Li2MgTi3O8 [R-3m] / r²SCAN / magnetic moment: 0.00 μ_B/atom
NaGeIO₆ [#149] / r²SCAN / ΔHf: -1.13 eV atom⁻¹
NaLiSiO3 [P21] / r²SCAN / magnetic moment: 0.00 μ_B/atom
Ba2PdTeO6 [Fm-3m] / r²SCAN / maximum local moment m_max: 1.20 Bohr magnetons / magnetization: 0.00 T